DFT results

When hexagonal Sn3Sc in No. 194 is calculated with PET-OMAD-S (machine-learned potential), the volume is 24 Å^3/atom.
We ran SevenNet-l3i5 (machine-learned potential) on the (110) surface of ScAlN2 in P4/mmm (17.2 Å film) and found that its surface energy γ is 0.8 J m-2.
When the (110) surface of TiCoCuAl in P4mm (5.9 Å film) is calculated with RPBE, the work function Φ is 3.8 eV.
We ran PBEsol on Hf2ZrCN2 in Pm and found that its volume is 12 Å^3/atom.